First-principles data

According to revTPSS, AsK₄PZn (R3m) has an energy of formation of -0.42 eV per atom. According to PET-OMAD-S (machine-learned potential), BaGePd₂ (R3̄m) has an energy of formation of -0.65 eV per atom. According to AM05, Ca₈In₂Pt (C2/m) (remark: doubtful: it includes the strain energy of another functional's geometry) has an energy of formation of -0.39 eV per atom. According to r²SCAN+rVV10, a 2D sheet of Bi₂Ga₂Sb₂Te₉ (C2/m) (1 ML) has an energy of formation of -0.13 eV per atom. According to DFT (PBEsol), HfPdSi (Pnma) has an energy of formation of -1.03 eV per atom. In the lab, ZrO2 (phase not stated) shows a formation enthalpy of -258.2 kcal/mol (298 K). At the r2SCAN meta-GGA level, ZrO2 (C2/m) shows an energy of formation of -3.71 eV per atom. According to DFT-LDA, AgAl₂PtTi₂ (P6̄m2) (remark: doubtful: it includes the strain energy of another functional's geometry) has an energy of formation of -0.57 eV per atom. At the LAK level, InLaMgO₆Si (I4̄) shows an energy of formation of -2.86 eV per atom.